DFT results

Formula & Space group & Theory & Remark & Energy of mixing from LuCo3B2 and LuRu3B2 in the P6/mmm structure [meV/atom] \\
\hline
Lu$_{2}$Co$_{3}$Ru$_{3}$B$_{4}$ & Cmmm, no. 65 & DFT-PBE & doubtful: it includes the strain energy of another functional's geometry & 33.94 \\